Calculations on As on the Al site in wurtzite AlN (q = -1, spin S = 1/2) with HSE06 (remark: from a small supercell, whose images affect the defect strongly) yield a distance from As to N (the 2 nearest N) of 1.94 Å, a stretching force constant between As and N (the 2 nearest N) of 9.9 eV/Å², a distance from As to N (the 3rd nearest N) of 2.46 Å, a stretching force constant between As and N (the 3rd nearest N) of 2.6 eV/Å², a distance from As to N (the 4th nearest N) of 2.57 Å and a stretching force constant between As and N (the 4th nearest N) of 0.9 eV/Å².
With HSE06, we obtain for interstitial hydrogen in amorphous indium gallium zinc oxide (In:Ga:Zn = 1:1:4) (156-atom supercell, sample 3, E_F at the CBM, referenced to ½H₂) (remark: a learned potential made the glass; not checked against measurements) a formation energy at the most stable site (charge -1, as a hydroxyl beside two trapped electrons) of 0.44 eV.
With PBEsol, we obtain for the band of the rock of CH3 bonded to Si (mixed with the antisymmetric Si-C stretch of CH3 bonded to Si; the 4th highest in wavenumber of 4 such; 2 modes per cell) at the reacting site after the step SiMe3(NMe2) → SiMe3* + NMe2* on bare InP(110) surface (slab model with a cell area of 1.5 nm²) (remark: the product may have lower forms) a harmonic wavenumber (intensity-weighted mean) of 677 cm-1.
Calculations on aqueous-phase Si–Cl cleavage through HF attack on a Si(SiH₃)₃–Cl cluster representing silicon after halogen etching (explicit solvation by 3 further H2O, 1 mol dm⁻³ etchant, by an associative mechanism) with r²SCAN-D4/SMD//B3LYP-D4 (remark: this method missed its lab check; a lower path may exist) yield a Gibbs energy barrier at 25 °C (largest rise from the reactants or any minimum reached first) of 28.6 kJ/mol and a log10 of the Eyring rate per bond in s⁻¹ (25 °C, 1 mol/L of etchant) of 7.8.